Calculated properties

* tetragonal Sn2HgMgP4 in I-4: r2SCAN+rVV10 shifted to the HSE06 gap ordinary refractive index at 589 nm 3.75, refractive index along the c axis at 589 nm 3.76